| Compound | Space group | System | Method | Remark | Result |
|---|---|---|---|---|---|
| trigonal yttrium oxysulphide | - | - | HSE | - | lattice thermal conductivity along a at 300 K by the Boltzmann equation in HSE06 16.72 W/(m K); lattice thermal conductivity along b at 300 K by the Boltzmann equation in HSE06 16.72 W/(m K); lattice thermal conductivity along c at 300 K by the Boltzmann equation in HSE06 11.63 W/(m K); free path beyond which half of the heat is carried at 300 K by the Boltzmann equation in HSE06 53.1 nm; mean lattice thermal conductivity with one isotope of each element at 300 K by the Boltzmann equation in HSE06 15.08 W/(m K); share of the heat-carrying phonons' scattering that is by four-phonon collisions in HSE06 at 300 K 3.6 % |
| MnNa$_{2}$S$_{2}$ | Ibam | - | Boltzmann equation in r2SCAN+rVV10 | without scattering by spins | ratio of the best direction's lattice thermal conductivity to the worst's at 300 K by the Boltzmann equation in r2SCAN 1.56; lattice thermal conductivity in its worst direction at 300 K by the Boltzmann equation in r2SCAN 1.52 W/(m K); mean lattice thermal conductivity in r2SCAN with dispersion forces at 300 K 2.03 W/(m K) |
| Ga$_{2}$Y$_{4}$O | I4/mmm | temperature: 300 | Boltzmann equation in r2SCAN | - | mean width of the phonons, as a share of their frequency, in r2SCAN at 300 K 23.2 % |
| Ta$_{4}$SiC$_{2}$ | Cmcm | - | the bands' velocities (r2SCAN, with PBEsol's spin-orbit correction) | - | plasma energy in r2SCAN, with any correction for spin-orbit coupling 2.71 eV |